LDA run on BaRuIrAs2 (space group I-4m2) finished: heat of formation = -0.67 eV per atom
PET-OMAD-S (machine-learned potential) run on In3Al2N3P2 (space group Cm) finished: heat of formation = -0.35 eV per atom
MACE-MPA-0 (machine-learned potential) run on Sc2ZrPd3 (space group P4/mmm) finished: heat of formation = -0.79 eV per atom
vdW-DF-C09 run on YZn3P3 (space group P63/mmc) (remark: doubtful: it includes the strain energy of another functional's geometry) finished: heat of formation = -0.54 eV per atom
PET-MAD-S 1.6 (machine-learned potential) run on HgAg2I4 (space group I-42m) finished: heat of formation = -0.47 eV per atom
PET-OMat-S (machine-learned potential) run on CdHg2SeTe2 (space group P3m1) finished: heat of formation = -0.26 eV per atom
PET-MAD-S 1.6 (machine-learned potential) run on ZrTi2Pd3Zn6 (space group Imm2) finished: heat of formation = -0.45 eV per atom
PET-OMat-S (machine-learned potential) run on YAuZn2Ge (space group I4mm) finished: heat of formation = -0.55 eV per atom
PBEsol run on BaAg5 (space group P6/mmm) finished: heat of formation = -0.15 eV per atom
PBEsol run on InGa5Sb6 (space group Pmm2) finished: heat of formation = -0.10 eV per atom
PBEsol run on ordered K2Si0.5Ge0.5P2 (space group I222) finished: heat of formation = -0.44 eV per atom
optPBE-vdW run on H2AsPZrO6 (space group P3) finished: heat of formation = -1.95 eV per atom
r2SCAN run on TaWCN (space group Pmm2) finished: heat of formation = -0.75 eV per atom
r2SCAN+rVV10+SOC run on Ba3Pb2SnS6 (space group C2) finished: heat of formation = -1.52 eV per atom
PBEsol run on BeZnS2 (space group P-4m2) finished: heat of formation = -0.94 eV per atom
PBEsol run on Ba2SrV2O8 (space group R-3m) finished: heat of formation = -2.93 eV per atom